| formula | space group | case | lab value | functional | remark | result |
|---|---|---|---|---|---|---|
| barium magnesium antimonide BaMg2Sb2 | I4/mmm | - | - | r2SCAN | - | calculated bandgap energy 0.7 eV |
| strontium scandate (SrSc2O4) | Cmcm | - | - | PBEsol | - | low-frequency dielectric constant 22 |
| 2H-SiC | P63mc | +1% uniaxial strain along [11-20] | - | r2SCAN | - | average strain perpendicular to the loading direction -0.129 % |
| In3Ga5Se5S3 | P3m1 | at 2 GPa | - | rVV10 | - | atomic volume 25 Å^3/atom |
| LaIrAs2 | R-3m | - | - | optB88-vdW | - | N(E) within ~0.2 eV of E_F 0.067 states/eV per atom |
| TiWCN | Amm2 | - | - | HSE06 | - | E_f -0.7 eV atom⁻¹ |
| magnesium lead sulfide Mg3Pb4S7 | R-3m | +1.5% uniaxial strain along [0001] | - | PET-MAD-S 1.6 (machine-learned potential) | - | lowest Γ-point phonon frequency excluding acoustic modes (imaginary reported as negative) 29.81 cm⁻¹ |
| ZrOHI | R-3m | - | - | r2SCAN+D3(BJ) | - | lowest Γ-point phonon frequency excluding acoustic modes (imaginary reported as negative) 56.09 cm⁻¹ |
| Li2CdSnTe3Se | Cm | - | - | MACE-MPA-0 (machine-learned potential) | - | modulus of rigidity (Hill average) 10.50 GPa; E_VRH 27.65 GPa; highest Gamma-point phonon wavenumber of the calculated cell 323.6 cm⁻¹; formation energy referenced to the I-42m phases of Li2CdSnTe4 and Li2CdSnSe4 1.367 meV atom⁻¹; Hill-averaged Poisson ratio 0.316; polycrystalline longitudinal elastic wave velocity v_l 2.913 km/s |
| indium aluminum phosphide InAlP2 | I-42d | +1.5% biaxial strain in the (001) plane | - | r2SCAN | without LO-TO splitting | highest-frequency Γ mode without LO–TO splitting 429 cm⁻¹ |
| B2 PdAl | - | - | PdAl (phase not stated): formation enthalpy -185 kJ/mol, or -0.958 eV/atom | optB88-vdW | - | E_f -0.8 eV atom⁻¹ |
| Pd4InGaAl4 intermetallic | C2/m | -2% uniaxial strain along [001] | - | PBEsol | - | atomic volume 16 Å^3/atom |
| gallium aluminum indium phosphide Ga2Al2In3P7 | Imm2 | - | - | r2SCAN+D4 | doubtful: it includes the strain energy of another functional's geometry | E_f -0.5 eV atom⁻¹ |
| Sc2ZnGeN4 | I-4 | - | - | r2SCAN | - | E_f -1.0 eV atom⁻¹ |
| cadmium mercury sulfide Cd5HgS6 | P3m1 | - | - | r2SCAN+D4 | - | calculated smallest valence-to-conduction band gap at the same k-point 1.054 eV |
| Hf2N2S | I4/mmm | - | - | r2SCAN | doubtful | effective mass of electrons 0.35 m0 |